Simulation summary

crystal, system, method, remark, electron-impact total ionization cross section (TICS) at 500 eV [Å²], electron-impact total ionization cross section (TICS) at 1000 eV [Å²]
gaseous BF3, name: boron trifluoride, binary-encounter-Bethe (BEB) theory on G0W0 levels//ωB97X-D3(BJ), not checked against measurements, 3.01, 1.93